ScNi₂Al₃ (P6₃/mmc) by vdW-DF-cx -> N(E) within ~0.4 eV of EF 0.423 states/eV per atom
SrPd₂Bi (R-3m), magnesium substitutional on bismuth (MgBi), 1 in 8 by WC (remark: doubtful) -> N(E) within ~0.4 eV of EF 0.456 states/eV per atom
Ta₂NbMoSe₈ (P-6m2) by rVV10 -> N(E) within ~0.4 eV of EF 0.567 states/eV per atom, isotropic shear modulus μ (Hill approximation) 22.45 GPa, VRH Young's modulus 58.10 GPa, elastic constant C11 143.4 GPa, elastic constant C12 47.72 GPa, elastic constant C13 11.86 GPa
molybdenum mononitride (P6₃/mmc), lutetium substitutional on molybdenum (LuMo) (site 1 of 2), 25% Lu by LAK (remark: doubtful: the average over energy may be far from the value at the Fermi level itself, and can even change the other way) -> N(E) within ~0.4 eV of EF 0.347 states/eV per atom
Sc2V2GeSi (P4mm), Ga substituting for Ge, 1 in 4 by GGA-PBEsol -> N(E) within ~0.4 eV of EF 0.851 states/eV per atom, spin polarization near the Fermi level 1.19 %, total spin moment per cell 2.345 μ_B, largest local spin magnetic moment μ_spin 0.137 μ_B
Ta₁₂MoW₅ (Cm), middle pair by HSE03 -> N(E) within ~0.4 eV of EF 0.846 states/eV per atom
Nb5W4Al (P4/mmm) by r²SCAN -> N(E) within ~0.4 eV of EF 0.594 states/eV per atom
NbPdCu₄ (F-43m), neutral palladium-site vacancy (VPd), 24-atom cell by GGA-PBEsol -> N(E) within ~0.4 eV of EF 0.590 states/eV per atom
Ti₂AgAl₃ (P3m1), manganese substitutional on titanium (MnTi) (site 2 of 2), 1 in 8 by GGA-PBEsol -> N(E) within ~0.4 eV of EF 0.714 states/eV per atom, spin polarization near the Fermi level 2.33 %, total spin moment per cell 2.975 μ_B, largest local spin magnetic moment μ_spin 2.752 μ_B
Sc₆MnAs₂ (P-62m), neutral oxygen interstitial (Oᵢ), 27-atom cell by HSE -> N(E) within ~0.4 eV of EF 0.508 states/eV per atom
HfPtZn (P-62m) by r²SCAN-L -> N(E) within ~0.4 eV of EF 0.586 states/eV per atom
Ba₂Mg₃Al (R-3m), tin substitutional on aluminum (SnAl), 1 in 4 by SG4 -> N(E) within ~0.4 eV of EF 0.777 states/eV per atom